Compound, Case, Theory, Remark, s-projected atomic spin population (PAW sphere) [electrons], np↑ − np↓ within the atomic PAW sphere [electrons], d-orbital spin population in the atom's PAW sphere [electrons]
low-density non-crystalline InGaZnO4 (mass density 5.24 g/cm³), "In atom (neighbours O at 2.06, 2.11, 2.12, 2.13 and 2.13 Å; nearest metal In at 3.19 Å; 3.07 Å from the defect) at interstitial H (charge 0; as H on metal; nearest metals Zn at 1.7 Å, In at 2.2 Å, Zn at 2.5 Å, Ga at 2.8 Å and In at 3.1 Å)", HSE06 on r2SCAN geometries, a learned potential made the glass; the structure isn't a minimum in HSE06; this form is never the stable one in HSE06, -0.001, -0.002, 0.000
a-In–Ga–Zn–O with cation ratio In:Ga:Zn = 5:1:6, "In atom (neighbours O at 2.14, 2.14, 2.16, 2.25 and 2.31 Å; nearest metal In at 3.29 Å; 4.64 Å from the defect) at an O vacancy (charge +1; the missing O was bonded to 1 In, 1 Ga and 2 Zn; nearest metals Ga at 1.6 Å, In at 2.1 Å, Zn at 2.2 Å, Zn at 2.9 Å and Zn at 2.9 Å)", LAK on r2SCAN geometries, a learned potential made the glass; it may ionize in a larger cell; this form is never the stable one in HSE06, 0.001, 0.000, 0.000
amorphous Ga-Zn-O with Ga:Zn = 1:5, "Ga atom (neighbours O at 1.82, 1.86, 1.86 and 1.91 Å; nearest metal Zn at 2.82 Å; 2.09 Å from the defect) at an O vacancy (charge +1; the missing O was bonded to 2 Ga and 1 Zn; nearest metals Ga at 1.6 Å, Zn at 1.8 Å, Ga at 2.1 Å, Zn at 3.4 Å and Zn at 3.4 Å)", HSE06 on r2SCAN geometries, a learned potential made the glass; this form is never the stable one in HSE06, -0.002, -0.002, 0.001
non-crystalline Ga2O3, "Ga atom (neighbours O at 1.93, 1.94, 1.98, 2.03 and 2.12 Å; nearest metal Ga at 2.99 Å; 4.5 Å from the defect) at an O vacancy (charge +1; the missing O was bonded to 3 Ga; nearest metals Ga at 1.7 Å, Ga at 1.9 Å, Ga at 2.1 Å, Ga at 3.0 Å and Ga at 3.5 Å)", DFT-r2SCAN, a learned potential made the glass; this form is never the stable one in HSE06, 0.005, 0.006, 0.001
amorphous In-Zn-O with In:Zn = 1:3, "In atom (neighbours O at 2.14, 2.17, 2.17, 2.23, 2.30 and 2.35 Å; nearest metal Zn at 3.06 Å; 4.6 Å from the defect) at an O vacancy (charge +1; the missing O was bonded to 1 In and 3 Zn; nearest metals Zn at 1.9 Å, Zn at 1.9 Å, Zn at 2.5 Å, In at 2.6 Å and In at 3.3 Å)", HSE06 on r2SCAN geometries, a learned potential made the glass; it may ionize in a larger cell; this form is never the stable one in HSE06, 0.003, 0.000, 0.000
a-In–Ga–Zn–O with cation ratio In:Ga:Zn = 1:1:4, "In atom (neighbours O at 2.15, 2.16, 2.18, 2.23, 2.24 and 2.38 Å; nearest metal Ga at 3.04 Å; 5.19 Å from the defect) at an O vacancy (charge +1; the missing O was bonded to 1 In, 1 Ga and 1 Zn; nearest metals In at 1.9 Å, Zn at 2.2 Å, Ga at 2.8 Å, Zn at 3.1 Å and Zn at 3.3 Å)", DFT-r2SCAN, a learned potential made the glass; it may ionize in a larger cell; this form is never the stable one in HSE06, 0.005, 0.001, 0.000
amorphous Ga-Zn oxide (Ga:Zn = 5:1), "Ga atom (neighbours O at 1.81, 1.90 and 1.94 Å; nearest metal Ga at 3.06 Å; 1.97 Å from the defect) with the most spin in its sphere at an O vacancy (charge +1; the missing O was bonded to 3 Ga; nearest metals Ga at 1.6 Å, Ga at 2.0 Å, Ga at 2.1 Å, Zn at 3.1 Å and Ga at 3.1 Å)", LAK on r2SCAN geometries, a learned potential made the glass; this form is never the stable one in HSE06, 0.169, 0.121, -0.002
amorphous In-Zn-O with In:Zn = 1:2, "In atom (neighbours O at 2.06, 2.23, 2.23, 2.25, 2.26 and 2.38 Å; nearest metal Zn at 3.00 Å; 2.68 Å from the defect) at interstitial H (charge 0; as H on metal; nearest metals Zn at 1.7 Å, Zn at 1.8 Å, In at 2.3 Å, In at 2.7 Å and Zn at 3.5 Å)", HSE06 on r2SCAN geometries, a learned potential made the glass; this form is never the stable one in HSE06, -0.002, -0.002, -0.001